- polar o-HfO<sub>2</sub> co-doped on the cation sublattice with Y (12.5%) and Nb (12.5%), zero stress, one Hf<sub>24</sub>Y<sub>4</sub>Nb<sub>4</sub>O<sub>64</sub> special quasirandom structure (SQS): GGA-PBEsol (remark: not checked against measurements) direction-averaged optical permittivity 5.31